Computed values

Compound, Symmetry, Method, Remark, ΔE_f [eV/atom], experiment
Cd3HgZn2S6, P3m1, PBE, -, -0.59, -
orthorhombic tridymite (SiO2), No. 20, r²SCAN, doubtful: it includes the strain energy of another functional's geometry, -3.05, "SiO2 (phase not stated): formation enthalpy = -217.5 kcal/mol (298 K, rotating bomb calorimetry)"
PtPdS2, No. 160, PET-OMAD-S (machine-learned potential), doubtful: it includes the strain energy of another functional's geometry, -0.23, -
SnHfW2Te8, No. 12, PBEsol, -, -0.14, -
rhombohedral AlBiO3, -, PBEsol, -, -2.17, -
Zr3S, R-3c, PBE, -, -0.78, -
TiHf2GeO8, No. 3, revTPSS, doubtful: it includes the strain energy of another functional's geometry, -2.90, -
In2ScLaO6, No. 155, MACE-MPA-0 (machine-learned potential), -, -2.52, -